Simulation summary

compound, functional, remark, result
amorphous In57Ga33Sn10 oxide, r2SCAN+rVV10, a learned potential made the glass, ε∞ 4.19; static relative permittivity 15.2
amorphous La74Al15Zr6Hf5 oxide, r2SCAN+rVV10, a learned potential made the glass, average Z*(Al) 2.64 e; average Z*(Hf) 4.83 e; average Z*(La) 4.08 e; average Z*(O) -2.54 e; average Z*(Zr) 4.88 e
amorphous Si82Al18 oxynitride with 68% N, r2SCAN+rVV10, a learned potential made the glass; this method failed its lab check; its conductivities tend to be low, "thermal conductivity (Allen-Feldman, 600 K) 1.64 W m-1 K-1"
a-Si0.53Al0.47OxNy (N/(N+O) = 0.42), r2SCAN meta-GGA, a learned potential made the glass, static relative permittivity 7.655
"a-Al2O3-B2O3-Na2O-SiO2 (23.9 mol% B2O3, 16.5 mol% SiO2 and 11 mol% Na2O, balance Al2O3)", r2SCAN+rVV10, a learned potential made the glass, ε∞ 2.46; static relative permittivity 6.39
amorphous Ge29Sb19Se29Te23, r2SCAN+rVV10, a learned potential made the glass; its conductivities tend to be high, amorphous limit of thermal conductivity (Cahill–Pohl) at 300 K 0.29 W m-1 K-1; Cahill minimum lattice thermal conductivity κ_min at high temperature 0.30 W m-1 K-1; longitudinal speed of sound 2.47 km/s; transverse sound velocity 1.35 km/s
a-Si0.34Ti0.07Te0.59O2, r2SCAN+rVV10, a learned potential made the glass, harmonic heat capacity at 100 K 0.199 J g⁻¹ K⁻¹; harmonic heat capacity at 150 K 0.285 J g⁻¹ K⁻¹; harmonic heat capacity at 200 K 0.351 J g⁻¹ K⁻¹; harmonic heat capacity at 250 K 0.403 J g⁻¹ K⁻¹; harmonic heat capacity at 300 K 0.444 J g⁻¹ K⁻¹; harmonic heat capacity at 400 K 0.500 J g⁻¹ K⁻¹
B20Fe72Ta8 metallic glass, r2SCAN meta-GGA, a learned potential made the glass, harmonic heat capacity at 500 K 0.414 J g⁻¹ K⁻¹; harmonic heat capacity at 600 K 0.421 J g⁻¹ K⁻¹
a-Si0.84Mg0.16OxNy (N/(N+O) = 0.3), r2SCAN+rVV10, a learned potential made the glass; this method failed its lab check; its conductivities tend to be low, harmonic Allen-Feldman heat conductivity at 300 K 1.10 W m-1 K-1; 300 K thermal diffusivity 0.552 mm²/s
a-Zn0.65In0.3Ga0.05O1.175, r2SCAN+rVV10, a learned potential made the glass, density ρ 6.04 g/cm3
amorphous Al2O3/Y2O3-doped SiO2 (13.5 mol% Al2O3 and 3.5 mol% Y2O3), r2SCAN with HSE06's shift, a learned potential made the glass, computed Tauc-plot optical bandgap 6.560 eV; n at 633 nm 1.515
a-C0.64H0.36 (ρ = 2.759 g/cm³), r2SCAN+rVV10, a learned potential made the glass, Young's modulus E 537.459 GPa; CN_avg 3.812; mean bond length 1.497 Å; formation energy relative to the pure elements 0.340 eV/atom; P 39.368 GPa